Calculated properties

Task: estimate the r²SCAN result for an O vacancy decorated with 2 F near the interface of amorphous SiO₂ on amorphous InGaZnO₄ (model no. 2) (in the amorphous SiO₂, 1.7 Å away from interface 1) (remark: one site in one model; not checked against measurements).
Answer: BE (positive if bound) vs. 2 separate interstitial F 5.4 Å into a-SiO₂, E_F set at the a-InGaZnO₄ CBM 8.03 eV